DFT results

With PBEsol (partly with r2SCAN force constants) + T-matrix, we obtain for Fe on B's site in cubic BAs [F-43m] (neutral, 1 unpaired electron) (remark: not checked against measurements; leaves out scattering by the defect's spin or reorientation; rough, as its spin state depends on the k-points) a resonant phonon-scattering frequency of 1.7 THz.

Calculations on C-site vanadium in 4H-SiC [P6$_3$mc] (4H polytype, quasi-cubic C site, neutral charge state with 3 unpaired electrons, V relaxed off-site into an interstitial–vacancy-like pair) with PBEsol (partly with r2SCAN force constants) + T-matrix (remark: not checked against measurements; leaves out scattering by the defect's spin or reorientation; from a small supercell, whose images affect the defect strongly) yield a resonant phonon-scattering frequency of 5.0 THz.

With r2SCAN + T-matrix, we obtain for In on C's site in C [Fd-3m] (charge +1, 2 unpaired electrons) (remark: not checked against measurements; leaves out scattering by the defect's spin or reorientation; rough, as its spin state depends on the k-points) a resonant phonon-scattering frequency of 5.3 THz.

With PBEsol (partly with r2SCAN force constants) + T-matrix, we obtain for N-site Si (Si$_\text{N}$) in BN [F$\bar{4}$3m] (charge state -1) (remark: not checked against measurements; the defect's scattering is probably a little low; a weak resonance can come from the cell's size) a resonant phonon-scattering frequency of 12 THz.

Calculations on B-site Hf (Hf$_\text{B}$) in zincblende BP [F$\bar{4}$3m] (charge state +1, Hf relaxed off-center) with PBEsol (partly with r2SCAN force constants) + T-matrix (remark: not checked against measurements; from a small supercell, whose images affect the defect strongly) yield a resonant phonon-scattering frequency of 2.8 THz.

Calculations on Ga-site B (B$_\text{Ga}$) in zincblende GaAs (electrically neutral) with PBEsol (partly with r2SCAN force constants) + T-matrix (remark: not checked against measurements) yield a resonant phonon-scattering frequency of 3.5 THz.

Calculations on H on O's site in wurtzite ZnO [P63mc] (charge +1) with r2SCAN + T-matrix (remark: not checked against measurements; the defect's scattering is probably a little low; a weak resonance can come from the cell's size; rough, as an atom is too loosely held to be harmonic) yield a resonant phonon-scattering frequency of 1.0 THz.

Calculations on Al-site K (K$_\text{Al}$) in wurtzite AlN (charge state -2) with PBEsol (partly with r2SCAN force constants) + T-matrix (remark: not checked against measurements; the defect's scattering is probably a little low; a weak resonance can come from the cell's size) yield a resonant phonon-scattering frequency of 3.6 THz.

Calculations on Si-site Nb (Nb$_\text{Si}$) in zincblende Ge$_{0.5}$Si$_{0.5}$ [F$\bar{4}$3m] (ordered approximant, q = -1 defect with 2 unpaired e⁻) with r2SCAN + T-matrix (remark: not checked against measurements; leaves out scattering by the defect's spin or reorientation; the real, disordered material conducts heat much less well) yield a resonant phonon-scattering frequency of 2.1 THz.

With r2SCAN + T-matrix, we obtain for In on a lattice site (In$_\text{Ge}$) in diamond-cubic Ge [Fd$\bar{3}$m] (charge state -1) (remark: not checked against measurements) a resonant phonon-scattering frequency of 1.8 THz.

With HSE06 (partly with r2SCAN force constants) + T-matrix, we obtain for N-site S (S$_\text{N}$) in wurtzite GaN [P6$_3$mc] (charge state +1) (remark: not checked against measurements; the defect's scattering is probably a little low; a weak resonance can come from the cell's size) a resonant phonon-scattering frequency of 3.9 THz.